DFT results

| Compound | Space group | Case | Functional | Remark | Result |
|---|---|---|---|---|---|
| bare Ru(0001) | - | reaction [C2H5S]* + HfCp(NMe2)3 → NMe2* + [C2H5S]Hf(C5H5)(NMe2)2 (HfCp(NMe2)3 = (cyclopentadienyl)tris(dimethylamido)hafnium) at a full inhibitor layer of ethanethiol (bound by EtSH → C2H5S* + ½ H2; 6.3 per nm²), 1.57 nm² cell | rev-vdW-DF2//r²SCAN+rVV10 | not checked against measurements; a structure isn't fully relaxed; an inhibitor lifts off the surface, over an unknown barrier; from a constrained structure, not a true saddle | transition-state energy (relative to the separated reactants) 5.06 eV; activation barrier (from the adsorbed state) 5.60 eV |
| gaseous GeCl3(O2CH) | - | name: trichloro(formato)germane | ωB97X-D3(BJ) | - | largest Cl-Ge-O angle 154 degrees; O-Ge-O angle 52 degrees |
| Ir(111) with a terrace F coverage of 3.9 nm⁻² | - | etch step *IrF3 + *F → IrF4(g) (the Ir is an adatom, and takes F from the terrace), 1.02 nm² cell | RPBE//r²SCAN+rVV10 | not checked against measurements; a higher saddle may lie on the way; the open-shell product is less sure | overall barrier (largest rise from any state to a later one, desorption included) 1.35 eV |
| amorphous InGaZnO4 cooled from the melt at 270 K/ps | - | O atom (bonded to 2 In, 1 Ga and 1 Zn; 3.90 Å from the defect) at an O vacancy (charge +2; the missing O was bonded to 2 In and 1 Ga; nearest metals Ga at 2.1 Å, In at 2.4 Å, In at 2.8 Å, Ga at 3.5 Å and In at 3.8 Å) | LAK on r²SCAN geometries | such values missed their lab check; a learned potential made the glass; includes a lasting rearrangement of the glass | quadrupole coupling C_Q of ¹⁷O -3.74 MHz |
| initially clean, siloxane-capped alpha-quartz SiO2(0001) after adsorption of 3.5 × 10¹⁴ HBr molecules/cm² | - | removal of one surface atom as H2O(g), 1.44 nm² cell | HSE06//r²SCAN+rVV10 | not checked against measurements; a rebuilt layer, which a real surface needn't reach; an upper bound | removal energy (at the easiest site found, with any ligands taken from the surface) 1.25 eV |
| the reaction OC(O)CFO* → OC(O)CO* + F* on Cu(111) | - | - | rev-vdW-DF2 | not checked against measurements | reaction energy (each species adsorbed separately) 0.54 eV |
| hexagonal Zr4Al3 | No. 191 | r2SCAN structure | HSE06 | - | ballistic conductance per area (across the (0001) plane) 0.465 ×10¹⁵ S/m²; ballistic conductance per area (across the (10-10) plane) 0.284 ×10¹⁵ S/m²; ballistic conductance per area (across the (11-20) plane) 0.282 ×10¹⁵ S/m²; ballistic conductance per area (across the (10-11) plane) 0.433 ×10¹⁵ S/m² |
| the gas-phase abstraction MoBr4 + H → MoBr3 + HBr | - | - | PW6B95-D3(BJ)//ωB97X-D3(BJ) | the same calculation in ωB97M-V missed its lab check on transition metals' reaction enthalpies | reaction enthalpy at 298 K -76.0 kJ/mol |
| gas-phase dissociation InCl2(Me-amd) → InCl2 + Me-amd | - | Me-amd: N,N'-dimethylacetamidinato | B2GP-PLYP-D3(BJ)//ωB97X-D3(BJ) | not checked against measurements | bond dissociation energy at 0 K 3.67 eV |
| gas-phase electron-impact dissociative ionization e + C2F2 → C2F⁺ + F + 2e | - | parent molecule: difluoroacetylene | CCSD(T)//ωB97X-D3(BJ) | - | thermochemical threshold energy at 0 K 16.56 eV |
| polar o-phase (Pca21) HfO2 (100) film with 6 layers of metal ions and vacuum on both sides | - | polar axis c, at -3% biaxial strain, bare | r²SCAN on r²SCAN+rVV10 geometries | not checked against measurements | surface energy (mean of both faces, relative to the equally strained crystal) 1.75 J/m²; energy relative to the bulk monoclinic (P21/c) phase without strain 591.5 meV per cation; energy of the equally strained crystal that it was cut from relative to the bulk monoclinic (P21/c) phase without strain 159.0 meV per cation; magnitude of the difference between its faces' vacuum levels 0.00 eV |
| hydroxylated monoclinic ZrO2(-111), with 4.5 bridging OH per nm² | - | reacted SiMe3Cl (split into C3H9Si (on O) and Cl (on Zr)), coverage 0.75 per nm² | r²SCAN on r²SCAN+rVV10 geometries | other products may be lower | shift of the vacuum level by the adsorbate (relative to the adsorbate-free surface) 0.05 eV |